[HSE] alpha-quartz SiO2 (P3221), S on O's site next to a vacancy of Si, charge +1, spin 1/2, about C1 symmetry, nucleus: Si with 4 O at 1.59 to 1.66 Å, 2.91 Å from the atom with the most spin (remark: this charge is never the stable one; the isotropic part lacks core polarization): isotropic ²⁹Si hyperfine coupling a = -7.98 MHz, axial ²⁹Si hyperfine coupling b (A∥ = a + 2b) = -0.89 MHz
[rev-vdW-DF2] solid Ga(C13H25N2)(C4H9)2 (C13H25N2 has SMILES CC(=CC(C)=NC(C)(C)C)[N-]C(C)(C)C, C4H9 has SMILES [CH2-]C(C)C), molecular crystal, space group P21/c, 4 formula units per primitive cell, hypothetical packing copied from the Al analogue: mean Ga-N bond length = 2.028 Å, mean Ga-C bond length = 2.015 Å, shortest intermolecular C-H contact = 2.63 Å, shortest intermolecular H-H contact = 2.16 Å, shortest intermolecular C-C contact = 3.48 Å
[G0W0@ωB97X-D3(BJ)//ωB97X-D3(BJ)] gaseous Ir(NH2)3, name: triamidoiridium (remark: not checked against measurements): binding energy of occupied level 1 (counted from the highest, with levels of like energy grouped) = 7.4 eV, binding energy of occupied level 2 (counted from the highest, with levels of like energy grouped) = 8.0 eV, binding energy of occupied level 3 (counted from the highest, with levels of like energy grouped) = 9.1 eV, binding energy of occupied level 4 (counted from the highest, with levels of like energy grouped) = 10.5 eV, binding energy of occupied level 5 (counted from the highest, with levels of like energy grouped) = 14.4 eV, binding energy of occupied level 6 (counted from the highest, with levels of like energy grouped) = 15.0 eV
[rev-vdW-DF2] hydroxylated m-HfO2(-111) with 2.3 terminal and 2.3 bridging OH groups per nm², band of the Hf-F stretch of F bonded to Hf and Mo (mixed with the skeletal bend at Mo bonded to five F and two O; Hf-O stretch of OH bonded to two Hf; the lower in wavenumber of 2 such; one mode per cell) at the reacting site before the step O-MoF5* + H2O → O-MoF4(OH)* + HF (earlier: MoF6 binds at O-H and loses F as HF), 1.3 nm² cell (remark: other bonds also changed, which the equation doesn't show): mean length of the stretching bonds = 2.186 Å
[LAK on r²SCAN geometries] amorphous Ga-Zn oxide (Ga:Zn = 1:2), 24 Ga atoms, defect-free, quenched sample 3 (remark: such values missed their lab check; a learned potential made the glass): mean size of the quadrupole coupling C_Q of ⁷¹Ga (over all) = 14.0 MHz, mean size of the quadrupole coupling C_Q of ⁷¹Ga (over the 23 bonded to 4 O) = 14.4 MHz
[binary-encounter-Bethe (BEB) theory on G0W0 levels//ωB97X-D3(BJ)] gaseous NEtMe, name: ethylmethylaminyl radical (remark: not checked against measurements): total electron-impact ionization cross section at 70 eV = 11.1 Å², total electron-impact ionization cross section at 100 eV = 10.8 Å², total electron-impact ionization cross section at 200 eV = 8.60 Å², total electron-impact ionization cross section at 500 eV = 5.04 Å², total electron-impact ionization cross section at 1000 eV = 3.06 Å²
[transition-state theory with Eckart tunneling on r²SCAN-D4//ωB97X-D3(BJ)] gas-phase oxidative addition RhCp(CO) + H2S → RhHCp(SH)(CO) (remark: the same calculation in ωB97M-V missed its lab check on rates; in ωB97M-V at 300 °C it's limited by collisions, so only an upper bound; overstated, as the saddle lies below the reactants; may be far slower at low pressure): log10 of the rate constant in cm³ molecule⁻¹ s⁻¹ (100 °C, high-pressure limit) = -9.4, log10 of the rate constant in cm³ molecule⁻¹ s⁻¹ (200 °C, high-pressure limit) = -9.3, log10 of the rate constant in cm³ molecule⁻¹ s⁻¹ (300 °C, high-pressure limit) = -9.3, log10 of the rate constant in cm³ molecule⁻¹ s⁻¹ (400 °C, high-pressure limit) = -9.3
[r²SCAN] amorphous 2:1:2 indium-gallium-zinc oxide, O atom (bonded to 2 In and 2 Zn; 2.67 Å from the defect) at an O vacancy holding two H (charge +2; as one H on metal and a hydroxyl; the missing O was bonded to 2 In and 1 Zn; nearest metals In at 1.8 Å, Zn at 2.5 Å, Zn at 2.7 Å, In at 2.8 Å and Zn at 3.2 Å) (remark: such values missed their lab check; a learned potential made the glass; the structure isn't a minimum in HSE06; includes a lasting rearrangement of the glass): quadrupole coupling C_Q of ¹⁷O = 2.51 MHz, field-gradient asymmetry η = 0.49
[B2GP-PLYP-D3(BJ)//ωB97X-D3(BJ)] the gas-phase dissociative ionization e⁻ + Pd(NH2)(acac) → Pd(NH2) + acac⁺ (rearranged) + 2 e⁻, acac: acetylacetonato (remark: not checked against measurements): thermochemical threshold energy at 0 K = 11.42 eV
[RPBE//rev-vdW-DF2] step in which adsorbed RhCl(PF3)2 and adsorbed B react to give adsorbed Rh(PF3)2 and adsorbed BCl on Rh(100) (remark: this method puts whole depositions too far uphill; a bond is so stretched that an adsorbate may be little more than its pieces; a ligand is bound by another atom than usual): reaction energy (each species adsorbed separately) = 0.40 eV
[harmonic transition-state theory on RPBE//rev-vdW-DF2] surface reaction SiH3SiHSiH3_ads → SiH3SiH_ads + SiH3_ads on Mo5Si3(110), Si termination: log10 of the forward rate constant in s⁻¹ (200 °C) = 7.8, log10 of the forward rate constant in s⁻¹ (300 °C) = 8.7, log10 of the forward rate constant in s⁻¹ (400 °C) = 9.3, log10 of the backward rate constant in s⁻¹ (300 °C, per site at unit coverages) = 2.4
[HSE] HZO (Pc), Al-W pair (Al_Hf–W_Hf), an ordered alloy, in its lowest form at each charge (remark: not checked against measurements): lowest principal value of the elastic dipole (positive if it expands the crystal) (charge +1, Fermi level at the valence band top) = -17.4 eV, middle principal value of the elastic dipole (positive if it expands the crystal) (charge +1, Fermi level at the valence band top) = -14.4 eV, highest principal value of the elastic dipole (positive if it expands the crystal) (charge +1, Fermi level at the valence band top) = 0.1 eV
[LAK on r²SCAN geometries] amorphous In-Ga-O with In:Ga = 1:1, 36 Ga atoms, defect-free, quenched sample 5 (remark: such values missed their lab check; a learned potential made the glass): mean size of the quadrupole coupling C_Q of ⁷¹Ga (over all) = 16.3 MHz, mean size of the quadrupole coupling C_Q of ⁷¹Ga (over the 23 bonded to 4 O) = 17.4 MHz, mean size of the quadrupole coupling C_Q of ⁷¹Ga (over the 11 bonded to 5 O) = 14.6 MHz
[rev-vdW-DF2] the reaction AlH(CH3)2* → Al(CH3)2* + H* on Al-terminated Al3Ta(110) precovered with 8.6 CH3 per nm², 1.4 nm² cell (remark: this method missed its lab check on clean surfaces' barriers; the layer has a lower arrangement that the search missed; the layer rearranges into a higher form than its reference, and a lower one may exist; it binds differently on the clean surface): energy of the transition state less that on the clean surface, both relative to the gas = 2.19 eV
[HSE] luzonite-type Ga3AlAs4, Ga-site Ni (Ni_Ga), an ordered alloy (remark: less sure for a partly filled d or f shell; a charge may not be stable; this method missed its lab check): transition level above valence band (-1/-2) = 1.45 eV, transition level below conduction band (-1/-2) = 0.23 eV
[r²SCAN with semicore states] amorphous 3:2:1 indium-gallium-zinc oxide, Ga atom (bonded to 4 O at 1.82 to 1.86 Å), defect-free, quenched sample 4 (remark: such values missed their lab check; a learned potential made the glass): quadrupole coupling C_Q of ⁷¹Ga = -17.6 MHz
[TASK on r²SCAN geometries] GaAs (space group F-43m) doped with Sn to 1.4×10²¹ cm⁻³ (6.25% substitution of As), periodic array of neutral dopants, at the undoped r2SCAN lattice, no spin-orbit coupling (remark: not checked against measurements): number of free holes per dopant = 1
[r²SCAN + a Boltzmann size-effect model] CaAu2 (Imma), (010) top surface, current in that plane and perpendicular to [100], single crystal with fully diffuse surfaces (remark: not checked against measurements; its bulk resistivity comes from a calculation that missed its lab check): thin-film resistivity at 295 K (5 nm thick) = 24.1 μΩ cm, thin-film resistivity at 295 K (10 nm thick) = 18.2 μΩ cm, thin-film resistivity at 295 K (20 nm thick) = 15.1 μΩ cm
[r²SCAN+rVV10] diamond(111):H, neutral S atom on C's site, 0.88 nm² cell (remark: a carrier lies partly on the slab's underside): Bader charge of the S atom (in the top atomic layer) = 0.44 e, Bader charge of the S atom (in the top atomic layer, without that site's H) = 0.14 e
[r²SCAN] amorphous In-Ga-O with In:Ga = 1:2, O atom (bonded to 3 Ga; 3.86 Å from the defect) at an O vacancy (charge +2; the missing O was bonded to 1 In and 2 Ga; nearest metals Ga at 2.4 Å, In at 2.5 Å, Ga at 2.5 Å, In at 3.1 Å and Ga at 3.6 Å) (remark: not checked against measurements; a learned potential made the glass; includes a lasting rearrangement of the glass; without the cell's charged background, about 0.2 eV higher per unit of positive charge; with the core hole its sign may differ): initial-state O 1s binding-energy shift (relative to its element's mean in the defect-free film) = 0.29 eV, initial-state O 1s binding-energy shift (relative to the same atom without the defect) = 0.09 eV
[r²SCAN on HSE06 geometries] ZB gallium arsenide, Te-vacancy pair (Te_As–V_Ga), charge -1, spin 1/2, about Cs symmetry, nucleus: Ga with 4 As at 2.45 to 2.47 Å, 2.45 Å from the atom with the most spin (remark: sensitive to the k-mesh; the isotropic part lacks core polarization; in a test radical the isotropic part was over 25% off the all-electron value): isotropic ⁶⁹Ga hyperfine coupling a = -35.1 MHz, axial ⁶⁹Ga hyperfine coupling b (A∥ = a + 2b) = 2.26 MHz
[r²SCAN + one-dimensional multiphonon theory with HSE06 coupling] α-quartz GeO2 (P3121), F on O's site, net spin 0 μB at charge +1 and 1 μB at charge 0 (remark: one charge is never the lowest (negative U); one vibration describes it poorly; such values missed their lab check badly, and real capture can be far faster): direct multiphonon capture cross-section at 300 K (hole capture at charge 0) = 8.7e-20 cm²
[r²SCAN ΔSCF on HSE06 geometries] Si3N4 on the polar faces of GaN, N atom (bonded to 3 Si at 1.74 to 1.87 Å; 3.5 Å from the defect's centre; 3.7 Å into the amorphous Si3N4 from the interface at the Ga face (0001) of GaN) at an N vacancy (charge -1; 5.3 Å into the amorphous Si3N4 from the interface at the N face (000-1) of GaN) in a stack (remark: atoms' shifts narrowly missed their lab check; one small model of the interface): core-level N 1s binding-energy shift (relative to the same atom without the defect) = -0.35 eV
[r²SCAN] P-4m2 Si3Ge doped with 1.5×10²¹ cm⁻³ Tl (12.5% of the Ge sites), ordered alloy, periodic array of neutral dopants, at the undoped r2SCAN lattice, no spin-orbit coupling (remark: the same calculation in HSE06 missed its lab check): optical effective mass along c (undoped host with as many holes in rigid bands) = 0.374 m_e, optical effective mass perpendicular to c (undoped host with as many holes in rigid bands) = 0.373 m_e